Calculated properties

| formula | system | theory | remark | isotropic ¹¹⁵In hyperfine coupling [MHz] | principal ¹¹⁵In hyperfine value (smallest in size) [MHz] | principal ¹¹⁵In hyperfine value (middle in size) [MHz] | principal ¹¹⁵In hyperfine value (largest in size) [MHz] |
|---|---|---|---|---|---|---|---|
| amorphous InGaZnO4 | In atom (neighbours O at 2.10, 2.13, 2.15, 2.18, 2.29 and 2.31 Å; nearest metal Zn at 3.10 Å; 4.4 Å from the defect) at an O vacancy holding one H (charge 0; as H on metal; the missing O was bonded to 1 In, 1 Ga and 1 Zn; nearest metals Ga at 1.6 Å, In at 1.8 Å, Ga at 2.6 Å, Ga at 3.5 Å and Ga at 3.6 Å) | r²SCAN | not checked against measurements; a learned potential made the glass; the structure isn't a minimum in HSE06; this method's Ga and In couplings were 30 to 70% too small in two measured radicals; the isotropic part lacks core polarization; this form is never the stable one in HSE06 | 75.6 | 74.0 | 74.3 | 78.4 |